{"formula": "dititanium nitride (Ti2N)", "sg": "P4_2/mnm, no. 136", "case": "one C atom captured by the N monovacancy, C adjacent to 6 Ti", "xc": "DFT (r2SCAN)", "remark": "rough, from a coarse k-mesh", "relaxation volume ΔV_rel [Å^3]": 2.3}
{"formula": "diamond-cubic germanium", "sg": "Fd-3m, no. 227", "case": "F_i–As_Ge, lowest formation energy configuration for each q", "xc": "DFT (r2SCAN)", "relaxation volume in charge state 0 [Å^3]": 9.4, "slope of the defect formation energy versus biaxial strain in the (001) plane (tensile positive) for charge state 0 [meV/%]": -55, "minimum ∂E_form/∂ε over orientations, uniaxial tension along [110] with lateral relaxation, charge state 0 [meV/%]": -30, "highest slope of formation energy vs. tensile strain among defect orientations, uniaxial stress along [110], charge 0 [meV/%]": -24}
{"formula": "wurtzite aluminum nitride", "case": "point defect Vac_Al, lowest formation energy configuration for each q", "xc": "DFT (r2SCAN)", "remark": "not checked against measurements", "V_rel (q = -2, EF = VBM) [Å^3]": 5.2, "relaxation volume at charge -2, Fermi level at the bottom of the conduction band [Å^3]": -8.3, "dΔE_f/dε for (001) in-plane biaxial strain (positive in tension), q = -2, εF = 0 at the VBM [meV/%]": -324, "strain derivative of the defect formation energy for uniaxial stress along [100] (tensile strain positive), charge state -2, EF at the VBM, minimum over defect orientations [meV/%]": -137, "formation energy change per unit tensile strain under [100] uniaxial stress, highest value over orientations, q = -2, EF at the valence band maximum [meV/%]": -105}
{"formula": "rhombohedral perovskite lanthanum aluminate", "case": "point defect Na_i, lowest-energy structure on the migration pathway", "xc": "DFT (PBEsol)", "remark": "rough, as the host's stress is far from linear; not checked against measurements", "V_rel (q = +1, EF = VBM) [Å^3]": 16.1, "relaxation volume at charge +1, Fermi level at the bottom of the conduction band [Å^3]": 14.9}
{"formula": "ruthenium (Ru)", "sg": "P6_3/mmc, no. 194", "case": "point defect C_i, most favorable position, C 6-fold coordinated by Ru", "xc": "DFT (r2SCAN)", "remark": "rough, from a coarse k-mesh", "relaxation volume ΔV_rel [Å^3]": 8.0}
{"formula": "rutile germanium dioxide", "sg": "P4_2/mnm, no. 136", "case": "Vac_Ge–F_O, lowest formation energy configuration for each q", "xc": "DFT (r2SCAN)", "remark": "not checked against measurements", "V_rel (q = -3, EF = VBM) [Å^3]": 7.8, "relaxation volume at charge -3, Fermi level at the bottom of the conduction band [Å^3]": -16.9, "dΔE_f/dε for (001) in-plane biaxial strain (positive in tension), q = -3, εF = 0 at the VBM [meV/%]": -228, "dE^f/dε under [100] uniaxial tension, charge state -3, EF = EV [meV/%]": -60}
{"formula": "wurtzite ZnO", "sg": "P63mc", "case": "K on Zn's site, in its lowest form at each charge", "xc": "DFT (r2SCAN)", "remark": "not checked against measurements", "V_rel (q = -1, EF = VBM) [Å^3]": 11.3, "relaxation volume at charge -1, Fermi level at the bottom of the conduction band [Å^3]": 9.7, "dΔE_f/dε for (001) in-plane biaxial strain (positive in tension), q = -1, εF = 0 at the VBM [meV/%]": -111, "dE^f/dε under [100] uniaxial tension, charge state -1, EF = EV [meV/%]": -29}
{"formula": "Si2N2O", "sg": "Cmc21", "case": "vacancy of O next to interstitial H, in its lowest form at each charge", "xc": "DFT (r2SCAN)", "remark": "not checked against measurements", "V_rel (q = -1, EF = VBM) [Å^3]": -3.2, "relaxation volume at charge -1, Fermi level at the bottom of the conduction band [Å^3]": -13.9, "dΔE_f/dε for (001) in-plane biaxial strain (positive in tension), q = -1, εF = 0 at the VBM [meV/%]": 118, "dE^f/dε under [100] uniaxial tension, charge state -1, EF = EV [meV/%]": 91}
{"formula": "diamond cubic silicon", "case": "point defect Te_Si, lowest formation energy configuration for each q", "xc": "DD-r²SCAN", "V_rel (q = +1, EF = VBM) [Å^3]": 12.7, "relaxation volume at charge +1, Fermi level at the bottom of the conduction band [Å^3]": 9.9, "dΔE_f/dε for (001) in-plane biaxial strain (positive in tension), q = +1, εF = 0 at the VBM [meV/%]": -99, "dE^f/dε under [110] uniaxial tension, charge state +1, EF = EV [meV/%]": -46}
{"formula": "zirconium nitride (ZrN)", "sg": "Fm-3m, no. 225", "case": "one H atom captured by the N monovacancy, H adjacent to 6 Zr", "xc": "DFT (r2SCAN)", "remark": "rough, from a coarse k-mesh", "relaxation volume ΔV_rel [Å^3]": 0.1}
{"formula": "ScAl intermetallic", "sg": "Pm-3m, no. 221", "case": "point defect Vac_Sc", "xc": "DFT (r2SCAN)", "Ω_rel (supercell size: 216 sites) [Å^3]": -10.6, "vacancy-to-nearest-Al distance [Å]": 2.52}
{"formula": "monoclinic ZrO2", "sg": "P21/c", "case": "Sn on Zr's site, in its lowest form at each charge", "xc": "DD-r²SCAN", "remark": "not checked against measurements", "V_rel (q = -2, EF = VBM) [Å^3]": 16.1, "relaxation volume at charge -2, Fermi level at the bottom of the conduction band [Å^3]": 15.5, "dΔE_f/dε for (001) in-plane biaxial strain (positive in tension), q = -2, εF = 0 at the VBM [meV/%]": -273, "dE^f/dε under [100] uniaxial tension, charge state -2, EF = EV [meV/%]": -165}